Simulation summary

[PBEsol ΔSCF on r2SCAN+rVV10 geometries] clean Co(0001), surface Co atom (bonded to 9 Co, and to N of the adsorbate; 0.2 Å above the adsorbate-free surface's top heavy atom; one of 2 alike) beside intact adsorbed N2O, coverage 1.19 per nm² (remark: at best metastable, as a reacted form is lower; about the mean of a spin-split line): Co 2p3/2 chemical shift referenced to the substrate's own Co 2p3/2 line = -0.12 eV